Calculated properties

derived from Berry phases for the Born charges (r2SCAN+U) gives the copper titanium oxide Cu3TiO4 (P2/m) a largest principal Born charge of Ti of 7.59 e.
derived from Berry phases for the Born charges (r2SCAN+U) predicts that FeTiO3 (ferrous titanate) (Cc) has a largest principal Born charge of Ti of 6.16 e.